[r2SCAN+rVV10] shorted capacitor of wurtzite Al0.67Sc0.33N (0001) on Pt(111) and under Hf-ended HfN(111), 8 cation planes thick, ordered alloy with zigzag chains of the rarer cation, fcc Pt and rock-salt HfN strained to fit the film, abrupt single-domain model, polarized away from the top interface, at the interface that the polarization points toward (remark: not checked against measurements): areal density of Al(film)–Pt(electrode) contacts = 7.2 per nm², shortest distance from a film aluminum atom to an electrode platinum atom = 2.51 Å, mean separation of film Al and electrode Pt atoms in contact across the interface = 2.53 Å, areal density of Sc(film)–Pt(electrode) contacts = 14.5 per nm², shortest distance from a film scandium atom to an electrode platinum atom = 2.70 Å, mean separation of film Sc and electrode Pt atoms in contact across the interface = 3.11 Å
[r2SCAN+rVV10] wurtzite Al₀.₆₇Sc₀.₃₃N(0001) capacitor with short-circuited Pt(111) electrodes, 8 cation planes thick, ordered alloy with zigzag chains of the rarer cation, fcc Pt strained to fit the film, single domain, with 1/3 O added for each outermost cation at its top interface, polarized toward the top interface, at the interface that the polarization points away from (remark: not checked against measurements; an interface reacted): areal density of Al(film)–Pt(electrode) contacts = 21.7 per nm², shortest distance from a film aluminum atom to an electrode platinum atom = 2.99 Å, mean separation of film Al and electrode Pt atoms in contact across the interface = 3.04 Å